Computed values

When Mg2Cd2S3Te (R3m) is calculated with HSE06 hybrid DFT, the calculated bandgap energy is 1.42 eV.
When Sr2CrNbO6 (C2/m) (+3% uniaxial strain along [010], other dimensions held) is calculated with BEEF-vdW (remark: not the ground state), the maximum local spin moment is 2.694 μ_B.
We ran r2SCAN meta-GGA on intermetallic Mg3Pt6Co2Ni (C2/m) and found that its atomic volume is 14.3 Å³ per atom.
When Ge2 Sc6 Se3 Si1 (C2/m) is calculated with r2SCAN meta-GGA, the density of states within about 0.4 eV of the Fermi energy is 0.214 states/eV per atom, the highest Gamma-point phonon wavenumber of the calculated cell is 326.9 1/cm and the Sc2GeSe–Sc2SiSe mixing energy (R-3m endmembers as reference) is 0.007 meV/atom.
When TlInS (P3m1) is calculated with RPA@r2SCAN, the In2S–Tl2S mixing energy (P-3m1 endmembers as reference) is -15.40 meV/atom.
When Al5 As1 In1 Sb5 (P3m1) ((11-20)-plane biaxial strain: +3%, cell clamped out of plane) is calculated with HSE06 hybrid DFT, the average nearest-neighbor distance is 2.675 Å, the shortest bond length from As to its first coordination sphere is 2.512 Å and the longest As–neighbour distance in the first coordination sphere is 2.729 Å.
When intermetallic CoCuAl2 (P4/mmm) is calculated with SCAN, the calculated bandgap energy is 0.00 eV.
We ran MS-B86bl on hafnium vanadium phosphide (HfV3P2) (I4mm) ((110) in-plane biaxial strain of -0.75%) and found that its atomic volume is 13.8 Å³ per atom.
We ran DFT (PBEsol) on yttrium tantalum sulfide (Y3TaS7) (Cmcm) (remark: doubtful) and found that its reciprocal of the direction-averaged inverse hole effective mass is 0.571 m0.
When sodium oxide (NaO3) (P2_1) is calculated with DFT (PBEsol), the softest optical mode frequency at q = 0 (negative if unstable) is 71.62 1/cm.
When intermetallic WFe5 (P-62m) is calculated with SevenNet-0 (machine-learned potential), the formation energy from the elements is -0.03 eV per atom.
When cesium gold iodide (Cs3Au2I) (Immm) (uniaxially strained by -3% along [001]) is calculated with r2SCAN meta-GGA, the calculated bandgap energy is 3.06 eV.
We ran MACE-MPA-0+D3(BJ) (machine-learned potential) on H6 Li1 Na1 O6 Pt1 (P3) and found that its arithmetic mean of the Voigt and Reuss shear moduli is 24.15 GPa, its E_VRH is 61.17 GPa, its highest Gamma-point phonon wavenumber of the calculated cell is 3314 1/cm, its Li2H6PtO6–Na2H6PtO6 mixing energy (P-3 endmembers as reference) is 11.24 meV/atom and its Poisson's ratio from the Hill-averaged bulk and shear moduli is 0.267.
When lanthanum gallium iron oxide (La2GaFeO6) (R-3) is calculated with PBE0 (remark: not the ground state), the maximum local spin moment is 4.153 μ_B.
We ran r2SCAN meta-GGA on hafnium tin zirconium oxide (HfSn3Zr4O2) (Fmmm) and found that its atomic volume is 19.6 Å³ per atom.
We ran PET-MAD-S 1.6 (machine-learned potential) on lead tin telluride (Pb4SnTe5) (C2/m) and found that its atomic volume is 34.6 Å³ per atom.
We ran HSE06 hybrid DFT on cesium sodium sulfide (CsNaS) (P-6m2) and found that its K0 is 20 GPa.
We ran rMS-RPBEl on strontium aluminum oxide (SrAl2O4) (Pnma) (remark: doubtful: it includes the strain energy of another functional's geometry) and found that its formation energy from the elements is -2.73 eV per atom. In experiments on SrAl2O4 (SOL-A), the formation enthalpy is -3.465 eV/atom (298 K).
When O6 Pb1 Ru1 Te1 (P312) is calculated with SOGGA, the C44 is 42.03 GPa, the maximum local spin moment is 1.385 μ_B, the Poisson's ratio from the Hill-averaged bulk and shear moduli is 0.309, the longitudinal wave speed cL in a polycrystal is 4.799 km s⁻¹, the aggregate shear-wave velocity VS is 2.523 km s⁻¹ and the ΘD (elastic) is 348.1 K.
When hafnium tin oxide (HfSn3O8) (P-4m2) (uniaxially strained by -1.5% along [001]) is calculated with SevenNet-l3i5+D3(BJ) (machine-learned potential), the E_strained − E_unstrained is 1.205 meV/atom and the σ (uniaxial, tension positive) is -1.838 GPa.
We ran HSE06 hybrid DFT on lead tungsten oxide (Pb2WO5) (C2/c) and found that its formation energy from the elements is -1.63 eV per atom.
We ran DFT (PBEsol) on strontium gold nitride (Sr2AuN) (R3m) and found that its arithmetic mean of the Voigt and Reuss shear moduli is 24.50 GPa, its E_VRH is 63.04 GPa, its C11 is 76.01 GPa, its C12 is 35.34 GPa and its C13 is 31.98 GPa.
We ran r2SCAN meta-GGA on As1 Cl6 K1 Mg1 (P312) and found that its calculated direct band gap is 3.863 eV.
When intermetallic LiBaInBi2 (I-4m2) is calculated with DFT (PBEsol), the atomic volume is 31.0 Å³ per atom.
When IrCoZnGa (F-43m) is calculated with HSE06 hybrid DFT, the atomic volume is 12.7 Å³ per atom.
We ran r2SCAN meta-GGA on Ca1 S1 Se1 Zn1 (P-4m2) and found that its density ρ is 3.382 g/cm^3, its average nearest-neighbor distance is 2.510 Å, its lattice parameter along the a axis is 4.150 Å, its c lattice constant is 12.35 Å and its mean bond length between the Ca site and its 4 nearest neighbours is 2.743 Å.
We ran rVV10 on Br1 I1 (P2_1/c) (at p = 4 GPa) and found that its lattice parameter along the a axis is 11.54 Å, its lattice parameter b is 3.971 Å, its c lattice constant is 12.68 Å, its density ρ is 5.537 g/cm^3, its average nearest-neighbor distance is 2.701 Å and its shortest bond length from I to its first coordination sphere is 2.628 Å. As measured, Br1 I1 (orthorhombic, Cmc21) at ambient pressure has a density of 4.416 g/cm³ (279 K).
We ran r2SCAN meta-GGA on rock-salt CrC and found that its density of states within about 0.4 eV of the Fermi energy is 0.555 states/eV per atom, its spin polarization around the Fermi energy is 76.17 % and its maximum local spin moment is 2.009 μ_B.
When potassium barium sulfide (K2BaS2) (I4/mmm) is calculated with WC, the atomic volume is 28.7 Å³ per atom.
When zinc indium tin antimonide (ZnIn2SnSb4) (I-42m) is calculated with MGGAC (remark: doubtful), the effective mass of electrons is 0.18 m0.
When trigonal BaSi2 (P-3m1) (-1.5% biaxial strain in the (11-20) plane) is calculated with SCAN+rVV10, the calculated bandgap energy is 0.00 eV. Measurements on unstrained BaSi2 (phase not stated) find a band gap of 1.3 eV (approximate value).
When zirconium telluride (ZrTe) (P4/nmm) ((001) in-plane biaxial strain of +2.4%) is calculated with DFT-LDA, the E_strained − E_unstrained is 15.27 meV/atom and the mean biaxial stress (tension positive) is 4.266 GPa.